Calculated properties

CdTeSe2 (C2/m) by rVV10 => electronic density of states near the Fermi level (within about 0.4 eV) 0.200 states/eV per atom